DFT results

Formula & Space group & System & Method & Remark & Result \\
\hline
amorphous indium gallium zinc oxide with an atomic ratio of In:Ga:Zn = 1:3:2 & - & Ga atom (bonded to 4 O; 3.47 Å from the defect) at an O vacancy holding two H (charge 0; as two H on metals; the missing O was bonded to 2 In, 1 Ga and 1 Zn; nearest metals In at 1.6 Å, Ga at 1.8 Å, Zn at 2.7 Å, In at 3.3 Å and Ga at 3.8 Å) & r2SCAN & not checked against measurements; a learned potential made the glass; the structure isn't a minimum in HSE06; includes a lasting rearrangement of the glass; with the core hole its sign may differ & initial-state ΔBE(Ga 1s) vs. the Ga mean in the defect-free film 0.00 eV; Ga 1s binding energy shift in the initial-state approximation, relative to the same atom without the defect -0.17 eV \\
thermal atomic layer deposition of rhodium from Rh(cod)Cp and O₂ on the Rh(111) surface & - & doses: 10 Pa for 2 s then 100 Pa for 10 s, with 5 s purges, cod: 1,5-cyclooctadiene & a mean-field microkinetic model on optB88-vdW//rev-vdW-DF2 (worse than guessing on published processes) & this model missed its lab check; the model has no sink for the precursor's carbon, so any that stays limits growth; self-limited growth & net Rh growth per cycle at 300 °C 1.8 atoms/nm²; net Rh growth per cycle at 400 °C 1.8 atoms/nm² \\
amorphous InGaZnO4 of low density (4.75 g/cm³) & - & Ga atom (bonded to 4 O; 3.56 Å from the defect) at interstitial H (charge +1; as a hydroxyl; nearest metals In at 2.6 Å, In at 2.6 Å, In at 3.0 Å, Ga at 3.0 Å and Zn at 3.3 Å) & LAK on r2SCAN geometries & such values missed their lab check; a learned potential made the glass; the sign means little, as η is near 1 & ⁷¹Ga NMR quadrupolar coupling parameter C_Q 15.2 MHz \\
bare AlN(10-10) & - & surface N atom (bonded to 3 Al, and to Al of the adsorbate; 0.2 Å above the adsorbate-free surface's top heavy atom; one of 2 alike) beside reacted AlMe2Cl (split into CH3AlCl (on Al and N) and CH3 (on Al)), coverage 1.08 per nm² & r2SCAN on r2SCAN+rVV10 geometries & other products may be lower & ground-state Bader charge of N -2.40 e; QTAIM charge of N in the presence of the core hole, including the hole's charge -1.77 e; difference between the highest and lowest initial-state N 1s shifts of like atoms 0.15 eV \\
initially uncovered monoclinic-phase HfO₂ (1̄11) facet following adsorption of 3.1 HCl per square nanometre & - & 1.31 nm² cell & r2SCAN+rVV10 & a rebuilt layer, which a real surface needn't reach; from a provisional projection & avg. ICOHP (Hf–O back bonds, intact), before modification, surface Hf binding 1 added Cl -4.81 eV; ⟨ICOHP⟩ of intact Hf–O backbonds, after modification, surface Hf with 1 added Cl -4.54 eV \\
gaseous RhCl(OH)⁺ & - & triplet, cation of: chloro(hydroxo)rhodium & B2GP-PLYP-D3(BJ)//ωB97X-D3(BJ) & - & ΔE_elec (quintet − triplet) 0.27 eV \\
(0001) face of 4H-SiC with every outermost silicon atom terminated by a single OH & - & etch step (*C)3Si(OH) + H2O(g) + H2O(g) → (*C)2Si(OH)2 + *CH + H2O(g) (H2O breaking the Si-C back bond, with a second H2O as the proton's relay), 0.98 nm² cell & RPBE//r2SCAN+rVV10 & not checked against measurements; on the hexagonally stacked one of this polytype's two terraces & pre-reaction coadsorption energy of the two molecules (negative values indicate binding) -0.22 eV; energy of the separated products relative to the separated reactants 2.94 eV; reaction energy from separated reactants to separated products at the most favorable site found 2.70 eV; final-state energy relative to the separated reactants (products still adsorbed) 2.82 eV \\
the reaction N2* → 2 N* on Si-terminated tetragonal MoSi2(112) precovered with 16.9 Si per nm² & - & 1.24 nm² cell & RPBE//rev-vdW-DF2 & the surface itself rearranges; the layer rearranges into a lower form than its reference; the layer has a lower arrangement that the search missed; counts from the reactant's rearranged layer & ETS − EIS, with the adsorbed reactant as initial state 1.04 eV; Ea,rev (from separately adsorbed products) 1.77 eV \\
the reaction CHNHC* → CHNC* + H* on Ru(10-11) & - & - & harmonic transition-state theory on optB88-vdW//rev-vdW-DF2 & the same calculation in rev-vdW-DF2 missed its lab check on barriers & base-10 logarithm of the forward reaction rate constant in s⁻¹ at 200 °C 3.2; base-10 logarithm of the forward reaction rate constant in s⁻¹ at 300 °C 5.0; base-10 logarithm of the forward reaction rate constant in s⁻¹ at 400 °C 6.3; log10 of the reverse rate constant in s⁻¹ at 300 °C, per site at unit coverages 2.8 \\
gaseous SiCl2(OSiMe3)⁺ & - & singlet, cation of: dichloro(trimethylsiloxo)silicon & ωB97X-D3(BJ) & - & zero-point energy EZP 3.299 eV \\
a Ge dangling bond (backed by two Ge and one O) with P in place of the Ge near the interface of HfO2 on Ge(001) & - & 0.3 Å into the Ge from interface 2, the lower (001) face of Ge against HfO2 & r2SCAN & one site in one model; one charge is only metastable; includes a wider rearrangement of the stack; the same calculation in HSE06 missed its lab check & defect level (0/-2) above EV of germanium 0.49 eV \\
the reaction Al(N(CH3)2)(CH3)* → Al(CH3)* + N(CH3)2* on Mo(111) & - & - & rev-vdW-DF2 & this method puts whole depositions too far uphill & reaction energy with each species adsorbed separately 0.08 eV \\
gas-phase dissociation PH2(SiMe3) → PH2 + SiMe3 & - & - & PBE0-D3(BJ)//ωB97X-D3(BJ) & not checked against measurements & dissociation energy at 0 K 3.14 eV \\
filled skutterudite Co₄SnSb₁₂ & - & r2SCAN structure & r2SCAN + SOC + Boltzmann transport with a constant mean free path & the same calculation in r2SCAN missed its lab check & Hall carrier density at 295 K from the absolute value of the average Hall coefficient 0.920 ×10²² cm⁻³; carrier Hall mobility normalised to a mean free path of 1 nm at 295 K 2.12 cm² V⁻¹ s⁻¹ \\
pristine iridium (111) substrate & - & Cl atom (bonded to 3 Ir of the surface) of reacted SiHCl3 (split into Cl2Si (on Ir), H (on Ir) and Cl (on Ir)), coverage 0.98 per nm² & r2SCAN on r2SCAN+rVV10 geometries & other products may be lower & ground-state Bader charge of Cl -0.35 e; QTAIM charge of Cl in the presence of the core hole, including the hole's charge 0.01 e; increase in the adsorbate's Bader electron population with the core hole (an overestimate of the charge transfer) 0.67 \\
α-quartz silica & - & H–Ga defect pair (Hᵢ–Ga_{Si}), charge -1, spin 1/2, about C1 symmetry, nucleus: O with 2 Si at 1.61 to 1.62 Å, 3.27 Å from the atom with the most spin & r2SCAN on HSE06 geometries & this charge is never the stable one; in a test radical the isotropic part was over 25% off the all-electron value & ¹⁷O isotropic hyperfine coupling constant -16.2 MHz; axial component of the ¹⁷O hyperfine tensor, (A∥ − A_iso)/2 -1.74 MHz \\
LaF₃(0001) slab & - & ligand transfer F* + SiCl(CH3)3 → Cl* + SiF(CH3)3, which hands Cl to a top La atom (originally bonded to 9 F), 1.33 nm² cell & HSE06-D3(BJ)//r2SCAN+rVV10 & r2SCAN+rVV10 missed its lab check on barriers; includes a rearrangement after desorption & effective activation energy Ea,eff (largest uphill climb from any state to a later one, desorption included) 0.74 eV \\
non-crystalline SiO₂ layer over a non-crystalline InGaZnO₄ underlayer & - & O atom (bonded to 1 Ga at 1.84 Å and 2 In at 2.12 to 2.14 Å; 1.3 Å into the amorphous InGaZnO4 from the interface) in a stack & r2SCAN ΔSCF on HSE06 geometries & atoms' shifts narrowly missed their lab check; one small model of the interface & core-level shift (CLS) of O 1s from its mean binding energy at interior sites of the amorphous InGaZnO₄ -0.23 eV \\
the gas-phase reaction Zr(iPr)(NMe2)3 → Zr(NMe2)3 + iPr & - & - & a collision-limit estimate on ωB97M(2)//PBE0-D3(BJ) & not checked against measurements & log₁₀ of the upper-bound high-pressure-limit rate coefficient in s⁻¹ at 200 °C -10.2; log₁₀ of the upper-bound high-pressure-limit rate coefficient in s⁻¹ at 300 °C -5.0; log₁₀ of the upper-bound high-pressure-limit rate coefficient in s⁻¹ at 400 °C -1.4 \\
tantalum phosphide (TaP) & I4₁md & free-standing (112) slab, 0.43 nm thick,, 4 atomic layers, unlike faces with the top one Ta-terminated, 300 K, current along [11-1] & PBEsol on rescaled r2SCAN geometries & not checked against measurements; very sensitive to the Fermi level & ballistic Landauer conductance per unit width at μ − EF = -0.2 eV 3.43 G₀/nm; ballistic Landauer conductance per unit width at μ − EF = -0.1 eV 1.37 G₀/nm; ballistic Landauer conductance per unit width at μ − EF = +0.1 eV 1.48 G₀/nm; ballistic Landauer conductance per unit width at μ − EF = +0.2 eV 2.68 G₀/nm \\
Al_Hf + V_O complex at the (010)-plane 180° domain wall in Pca2₁ orthorhombic Hf₀.₅Zr₀.₅O₂ & - & with the tetragonal pattern reversed and the polar layers in register, which is locally Pbca, cations ordered in planes that alternate along c, charge +1, defect at (0, 0, 0) and (0.25, -0.25, -0.25) of the non-polar parent's cell, 3-fold O site, one defect per 53 Å² of wall, wall moving with oxygen crossing the cation plane & HSE06 on r2SCAN+rVV10 geometries & not checked against measurements; a well on the path isn't counted; uncorrected for its images' field, which can attract the wall & highest overall energy barrier for domain-wall motion past the defect in the easier direction 1.051 eV; highest overall energy barrier for domain-wall motion past the defect in the harder direction 1.760 eV \\
amorphous Si3N4 with 4.3 NH2 and 4.3 NH per nm² & - & reaction [C2H2N3]* + HfCl4 → Cl* + [C2H2N3]HfCl3 at a full inhibitor layer of 1,2,4-triazole (bound by triazole + NH2* → C2H2N3* + NH3; 3.4 per nm²), less one molecule per cell,, 1.16 nm² cell, gas at 10 Pa & transition-state theory on r2SCAN+rVV10 & not checked against measurements; its edge-sharing tetrahedra may be unusually reactive; one patch of a glass that a learned potential made; the slab has a lower form; with estimated vibrations & Arrhenius activation energy for desorption of the gaseous product at 250 °C 0.79 eV; log10 of the prefactor of desorption of the gaseous product in s⁻¹ at 250 °C 18.0; 250 °C desorption rate constant of the gaseous product, as log10(k/s⁻¹) 10.4 \\
wurtzite zinc oxide & - & H–N defect pair (Hᵢ–N_{O}), charge +1, spin 1/2, about Cs symmetry, nucleus: Zn with 3 O at 1.89 to 1.91 Å, 1 H at 2.17 Å and 1 N at 2.30 Å, 2.3 Å from the atom with the most spin & r2SCAN on HSE06 geometries & the isotropic part lacks core polarization & a_iso(⁶⁷Zn) -41.4 MHz; axial component (A∥ − A_iso)/2 of the ⁶⁷Zn hyperfine tensor 6.18 MHz \\
wurtzite GaN & P63mc & H on N's site & r2SCAN with HSE06 band edges & - & zero-phonon line (ZPL) for hole capture at q = 0 2.00 eV; relaxation energy E_rel (hole capture, initial charge 0) 0.92 eV; PL band width W(300 K) for hole capture by the 0 state 0.63 eV \\
zinc-blende GeSi & F4̄3m & Y atom occupying a Si lattice site, ordered model, charge +1, Y relaxed off the site, no free-carrier scattering, 1e20 defects/cm³ & r2SCAN + T-matrix and Boltzmann transport & this method missed its lab check on dopants that give free carriers; rough, as its electronic state depends on the k-points; the real, disordered material conducts heat much less well; sensitive to a small gap between the defect's levels & average phonon-defect scattering rate at 0.5 THz 0.081 ns⁻¹; average phonon-defect scattering rate at 1 THz 1.9 ns⁻¹; average phonon-defect scattering rate at 1.5 THz 220 ns⁻¹; average phonon-defect scattering rate at 2 THz 96 ns⁻¹; average phonon-defect scattering rate at 3 THz 130 ns⁻¹; average phonon-defect scattering rate at 4 THz 110 ns⁻¹ \\
Al(CH₃)Cl₂(ads) → Al(CH₃)Cl(ads) + Cl(ads) on the Cu(111) surface & - & - & harmonic transition-state theory on r2SCAN+rVV10//rev-vdW-DF2 & the same calculation in rev-vdW-DF2 missed its lab check on barriers & base-10 logarithm of the forward reaction rate constant in s⁻¹ at 200 °C 10.4; base-10 logarithm of the forward reaction rate constant in s⁻¹ at 300 °C 10.8; base-10 logarithm of the forward reaction rate constant in s⁻¹ at 400 °C 11.2; log10 of the reverse rate constant in s⁻¹ at 300 °C, per site at unit coverages 11.6; log10 γ at 300 °C, γ = reaction probability per gas-surface collision 0.0 \\
orthorhombic Pca2_1 Hf₀.₅Zr₀.₅O₂:Sc (6.25% of cation sites) with compensating vacancies on 1.56% and additional uncompensated vacancies on 3.12% of the O sites & - & stress-free, one quasi-random Hf15Zr15Sc2O61 cell & r2SCAN+rVV10 & - & average effective coordination number of Sc 6.2; average bond length of Sc 2.134 Å; average effective coordination number of Hf 6.5; average bond length of Hf 2.126 Å; average effective coordination number of Zr 6.4; average bond length of Zr 2.137 Å \\
the gas-phase dissociation BCl2⁺ → BCl⁺ + Cl & - & - & ωB97M-V//ωB97X-D3(BJ) & not checked against measurements & D(0 K) 6.11 eV \\
reaction of H₂SO₄ with Sn(OH)₃–OSn(OH)₃ (model compound for SnO₂) that cleaves the Sn–O linkage in aqueous solution & - & 3 further explicit waters, etchant at 1 mol/L, its parts already together, a path on which the metal first binds the new group & r2SCAN-D4/SMD//B3LYP-D4 & this method missed its lab check; the change with temperature is unreliable; the metal has fewer neighbors than in many solids, so may react far more easily than its film; the metal may hold too few waters; ωB97M-V's barriers on metals are below measured ones; forms with a further bridge, which can be much lower, were left out & common logarithm of the transition-state theory (TST) rate per bond per second with 1 molar pre-associated etchant at 80 °C 5.0; common logarithm of the transition-state theory (TST) rate per bond per second with 1 molar pre-associated etchant at 160 °C 6.6 \\
wet-etch step in which aqueous HF cleaves the Ge-H bond of SiGe (modeled as the cluster GeH(SiH₃)F-H) & - & 3 further explicit waters, etchant at 1 mol/L, associative path & ωB97M-V/SMD//B3LYP-D4 & this method missed its lab check; ωB97M-V's barriers for Ge and SiGe are far above those from measured etch rates & ΔG‡ at 25 °C (maximum rise in G from the reactants or any prior minimum) 125.9 kJ mol⁻¹; log10(k_Eyring/s⁻¹) per bond at 25 °C with 1 mol/L etchant -9.3; Eyring log(k2/M⁻¹ s⁻¹) per bond at 25 °C and infinite dilution -9.3 \\
amorphous Al₂O₃ with 7.2 OH groups/nm² & - & F atom (bonded to Ti, and to Al of the surface) of intact adsorbed TiF4, coverage 0.90 per nm² & HSE06 ΔSCF on r2SCAN+rVV10 geometries & not checked against measurements; one small patch, and a learned potential made the glass; the surface is metastable, as it has a lower form; partly dissociated, with a bond stretched by over 18%; a bond of the surface opens & F 1s XPS chemical shift referenced to the F atom bonded to Ti in the free TiF₄ molecule -2.83 eV \\
amorphous indium gallium zinc oxide with an atomic ratio of In:Ga:Zn = 1:2:1 & - & O atom (bonded to 1 In and 2 Ga; 3.25 Å from the defect) at an O vacancy holding one H (charge -1; as H on metal; the missing O was bonded to 1 In and 2 Ga; nearest metals In at 1.6 Å, Ga at 1.7 Å, Ga at 2.0 Å, Zn at 3.4 Å and In at 3.8 Å) & HSE06 on r2SCAN geometries & such values missed their lab check; a learned potential made the glass; metals trap two of the electrons, and in HSE06 such forms are almost never as stable as charge +1 & ¹⁷O quadrupole coupling constant (C_Q) 4.85 MHz \\